Computed values

Formula & Case & Method & Remark & Result \\
\hline
the reaction CH3C(C)CC(CH3)CHO* + O* → CH3C(C)CC(CH3)CO* + OH* on Ru(10-11) & - & harmonic transition-state theory on RPBE//rev-vdW-DF2 & a lower path, on which other bonds change too, may exist & lg(k$_{f}$/s⁻¹) at 200 °C, site-normalised, unit coverages -1.4; lg(k$_{f}$/s⁻¹) at 300 °C, site-normalised, unit coverages 1.3; lg(k$_{f}$/s⁻¹) at 400 °C, site-normalised, unit coverages 3.1; 300 °C reverse rate constant per site at unit coverages, log10(k/s⁻¹) 1.7 \\
the reaction Mo((CH3)3CN)2(N(CH3)2)2* → Mo((CH3)3CN)2(N(CH3)2)* + N(CH3)2* on Mo(110) precovered with 24.0 B per nm² & 1.75 nm² cell & harmonic transition-state theory on optB88-vdW//rev-vdW-DF2 & the same calculation in rev-vdW-DF2 missed its lab check on clean surfaces' barriers; the search may have missed a lower arrangement of the layer; may be too fast, as any rise to the separated fragments isn't counted & log10 of the forward rate constant in s⁻¹ at 200 °C 8.8; log10 of the forward rate constant in s⁻¹ at 300 °C 9.6; log10 of the forward rate constant in s⁻¹ at 400 °C 10.1; log10 of the reactive sticking probability at 300 °C 0.0 \\